At the rev-vdW-DF2//r2SCAN+rVV10 level, SiCl4 adsorbed on hydroxylated bixbyite Y2O3(111), with 3.1 bridging OH per nm² (coverage 0.52 per nm², intact) (remark: not checked against measurements; at best metastable, as a reacted form is lower in r2SCAN+rVV10) shows an adsorption energy, defined as E(adsorbate/surface) − E(surface) − E(free adsorbate) of -1.80 eV.
According to RPBE//rev-vdW-DF2, Zn(C2H5)2 on Zn-precovered Mo(110) (14.3 Zn/nm²) (simulation cell of 1.12 nm² in the surface plane) (remark: the same calculation in rev-vdW-DF2 missed its lab check on clean surfaces) has an energy of adsorption (negative = exothermic) of 0.39 eV.
According to HSE06-D3//r2SCAN+rVV10, NO on fluorinated α-Al2O3(0001) with 15.3 bridging F/nm² (0.73 intact molecules per nm²) (remark: not checked against measurements) has an adsorption energy, defined as E(adsorbate/surface) − E(surface) − E(free adsorbate) of -0.12 eV.
At the RPBE-D3//r2SCAN+rVV10 level, NH3 adsorbed on an α-cristobalite SiO2(101) slab carrying 4.9 Cl per nm² (0.61 intact molecules per nm²) (remark: not checked against measurements) shows an adsorption energy, defined as E(adsorbate/surface) − E(surface) − E(free adsorbate) of -0.22 eV.
According to r2SCAN+rVV10, H2O adsorbed on θ-TaN(0001) whose next N layer is fully replaced by NH (1.12 intact molecules per nm²) (remark: not checked against measurements; an idealized termination) has an adsorption energy, defined as E(adsorbate/surface) − E(surface) − E(free adsorbate) of -0.32 eV.
According to RPBE//rev-vdW-DF2, Si3H8 adsorbed on Si-terminated t-MoSi2(112) (remark: the same calculation in rev-vdW-DF2 missed its lab check) has an energy of adsorption (negative = exothermic) of 0.28 eV and an energy of formation from SiH4(g) and H2(g) of 0.48 eV.
According to RPBE-D3//r2SCAN+rVV10, Hf(MeCp)2Me(OMe) adsorbed on β-Si3N4(0001) with 6.0 NH2 and 6.0 NH per nm² (0.67 intact molecules per nm²) (remark: not checked against measurements) has an adsorption energy, defined as E(adsorbate/surface) − E(surface) − E(free adsorbate) of -0.81 eV.
At the r2SCAN+rVV10 level, HCOOH on H-precovered Co(0001) at one monolayer, H in fcc hollows (1.19 intact molecules per nm²) (remark: not checked against measurements; at best metastable, as a reacted form is lower in r2SCAN+rVV10) shows an adsorption energy, defined as E(adsorbate/surface) − E(surface) − E(free adsorbate) of -0.28 eV.